1. (101)-oriented V₂MoRu₃ surface [P4/mmm], 11.1 Å thick film: GGA-PBEsol average distance from each atom to its closest neighbor 2.476 Å, film thickness (nucleus to nucleus) 10.33 Å, minimum nearest-neighbour distance 2.335 Å
2. (112̄0)-oriented Rh₂Co₅ surface [R3̄m], 5.1 Å thick film: GGA-PBEsol average distance from each atom to its closest neighbor 2.378 Å, film thickness (nucleus to nucleus) 3.923 Å, minimum nearest-neighbour distance 2.307 Å
3. MgPtIn, film with its surfaces parallel to the (100) planes, ~14 Å thick, outermost In replaced by Ga: GGA-PBEsol average distance from each atom to its closest neighbor 2.681 Å, vertical distance between the top and bottom atoms 12.09 Å, nearest-neighbor distance between a substituted site and the rest of the film 2.508 Å
4. (100)-oriented Ti₂Nb₅Mo surface [I4/mmm], 11.4 Å thick film: r²SCAN average distance from each atom to its closest neighbor 2.726 Å, film thickness (nucleus to nucleus) 9.173 Å, minimum nearest-neighbour distance 2.668 Å
5. (101̄0)-oriented In₂GaN₃ surface [P3̄m1], 11.0 Å thick film: r²SCAN average distance from each atom to its closest neighbor 2.146 Å, film thickness (nucleus to nucleus) 10.25 Å, minimum nearest-neighbour distance 1.940 Å
6. (112̄0)-oriented Zr₂WVC₄ surface [R3m], 6.3 Å thick film: r²SCAN average distance from each atom to its closest neighbor 2.063 Å, film thickness (nucleus to nucleus) 4.884 Å, minimum nearest-neighbour distance 1.905 Å
7. (110)-oriented SnPtGe surface [F4̄3m], 8.8 Å thick film: r²SCAN average distance from each atom to its closest neighbor 2.626 Å, film thickness (nucleus to nucleus) 6.941 Å, minimum nearest-neighbour distance 2.489 Å
8. (110)-oriented Ag₂CuIn₄ surface [C2/m], 4.1 Å thick film: r²SCAN average distance from each atom to its closest neighbor 2.679 Å, film thickness (nucleus to nucleus) 3.077 Å, minimum nearest-neighbour distance 2.632 Å
9. (101̄0)-oriented Zr₃PtPd₂Al₃ surface [P6̄2m], 17.9 Å thick film: r²SCAN average distance from each atom to its closest neighbor 2.650 Å, film thickness (nucleus to nucleus) 16.33 Å, minimum nearest-neighbour distance 2.557 Å
10. (101̄0)-oriented LiTl₂TiCl₆ surface [R3̄], 4.0 Å thick film: r²SCAN average distance from each atom to its closest neighbor 2.478 Å, film thickness (nucleus to nucleus) 3.519 Å, minimum nearest-neighbour distance 2.232 Å
11. (311)-oriented L12 Fe₃Ge surface, 4.3 Å thick film: GGA-PBEsol (remark: doubtful: the cells may differ in a second way, such as a distortion that only some of them made, so their differences needn't come from the stated change) average distance from each atom to its closest neighbor 2.390 Å, film thickness (nucleus to nucleus) 3.535 Å, minimum nearest-neighbour distance 2.359 Å
12. VWFe2, (110) film, about 8 Å thick, with Ru for the outermost Fe: GGA-PBEsol average distance from each atom to its closest neighbor 2.452 Å, vertical distance between the top and bottom atoms 6.391 Å, nearest-neighbor distance between a substituted site and the rest of the film 2.440 Å
13. (112̄0)-oriented CoAu₂CuSn₄ surface [P3m1], 6.2 Å thick film: r²SCAN average distance from each atom to its closest neighbor 2.590 Å, film thickness (nucleus to nucleus) 4.242 Å, minimum nearest-neighbour distance 2.446 Å
14. (0001)-oriented Rh₇Pt₂ surface [P3̄1m], 6.6 Å thick film: r²SCAN average distance from each atom to its closest neighbor 2.670 Å, film thickness (nucleus to nucleus) 4.349 Å, minimum nearest-neighbour distance 2.665 Å
15. Ti3MoIr [Cmcm], (001) surface, 6.6 Å film: r²SCAN average distance from each atom to its closest neighbor 2.598 Å, film thickness (nucleus to nucleus) 4.366 Å, minimum nearest-neighbour distance 2.559 Å
16. YPdBC, (100) film, about 9 Å thick (on the ordered crystal's own axes), with Pt for the outermost Pd: GGA-PBEsol average distance from each atom to its closest neighbor 1.883 Å, vertical distance between the top and bottom atoms 7.544 Å, nearest-neighbor distance between a substituted site and the rest of the film 2.175 Å
17. V3Se4 [C2/m], (110) surface, 16.0 Å film: GGA-PBEsol (remark: not the ground state) average distance from each atom to its closest neighbor 2.414 Å, film thickness (nucleus to nucleus) 15.40 Å, minimum nearest-neighbour distance 2.326 Å
18. (001)-oriented TaPt₂ surface [I4/mmm], 8.4 Å thick film: r²SCAN average distance from each atom to its closest neighbor 2.719 Å, film thickness (nucleus to nucleus) 6.821 Å, minimum nearest-neighbour distance 2.711 Å
19. MnCo5Ga6 [Immm], (001) surface, 12.0 Å film: r²SCAN average distance from each atom to its closest neighbor 2.449 Å, film thickness (nucleus to nucleus) 10.54 Å, minimum nearest-neighbour distance 2.424 Å
20. (010)-oriented YZrSe₃ surface [P2₁/m], 3.8 Å thick film: r²SCAN average distance from each atom to its closest neighbor 2.613 Å, film thickness (nucleus to nucleus) 3.428 Å, minimum nearest-neighbour distance 2.563 Å
21. YbZnPb, (10-10) film, about 8 Å thick, with Li for the outermost Zn: GGA-PBEsol average distance from each atom to its closest neighbor 2.925 Å, vertical distance between the top and bottom atoms 7.564 Å, nearest-neighbor distance between a substituted site and the rest of the film 2.921 Å
22. (110)-oriented GdPtSi surface [I4₁md], 5.8 Å thick film: GGA-PBEsol average distance from each atom to its closest neighbor 2.525 Å, film thickness (nucleus to nucleus) 4.284 Å, minimum nearest-neighbour distance 2.333 Å
23. (010)-oriented Mg₅CdS₆ surface [C2/m], 5.5 Å thick film: HSE average distance from each atom to its closest neighbor 2.553 Å, film thickness (nucleus to nucleus) 3.797 Å, minimum nearest-neighbour distance 2.487 Å
24. (101)-oriented Zr₅Ga₃ surface [I4/mcm], 4.8 Å thick film: r²SCAN average distance from each atom to its closest neighbor 2.763 Å, film thickness (nucleus to nucleus) 3.462 Å, minimum nearest-neighbour distance 2.708 Å
25. CuFeSb, film with its surfaces parallel to the (100) planes, ~8 Å thick, outermost Cu replaced by Ag: GGA-PBEsol average distance from each atom to its closest neighbor 2.524 Å, vertical distance between the top and bottom atoms 6.413 Å, nearest-neighbor distance between a substituted site and the rest of the film 2.712 Å
26. (112̄0)-oriented RbZnP surface [P6̄m2], 6.1 Å thick film: HSE average distance from each atom to its closest neighbor 2.608 Å, film thickness (nucleus to nucleus) 5.128 Å, minimum nearest-neighbour distance 2.209 Å
27. (010)-oriented Au₃In₂Bi surface [Cmcm], 11.5 Å thick film: GGA-PBEsol average distance from each atom to its closest neighbor 2.789 Å, film thickness (nucleus to nucleus) 9.990 Å, minimum nearest-neighbour distance 2.682 Å
28. WMoSSe₃ [Pm], two-dimensional (2D) nanosheet, 2-layer slab: r2SCAN+D3(BJ) average distance from each atom to its closest neighbor 2.466 Å, vertical distance between the top and bottom atoms 9.851 Å, average layer spacing d_avg 6.481 Å
29. (112̄0)-oriented Ir₂CoZn surface [R3m], 6.7 Å thick film: GGA-PBEsol average distance from each atom to its closest neighbor 2.493 Å, film thickness (nucleus to nucleus) 5.571 Å, minimum nearest-neighbour distance 2.413 Å
30. (110)-oriented Fe₃Pd₅ surface [P4/mmm], 3.8 Å thick film: GGA-PBEsol average distance from each atom to its closest neighbor 2.509 Å, film thickness (nucleus to nucleus) 1.912 Å, minimum nearest-neighbour distance 2.497 Å
31. (010)-oriented La₃RuSn surface [P2₁/m], 7.2 Å thick film: GGA-PBEsol average distance from each atom to its closest neighbor 2.621 Å, film thickness (nucleus to nucleus) 6.488 Å, minimum nearest-neighbour distance 2.354 Å
32. Ir2Co [I4/mmm], (110) surface, 9.4 Å film: r²SCAN average distance from each atom to its closest neighbor 2.562 Å, film thickness (nucleus to nucleus) 7.464 Å, minimum nearest-neighbour distance 2.529 Å